Calculated properties

| Formula | Symmetry | Method | ΔH_f [eV per atom] |
|---|---|---|---|
| orthorhombic Ni₄PtIrFe₂ | Pmm2, #25 | DFT-PBEsol | -0.07 |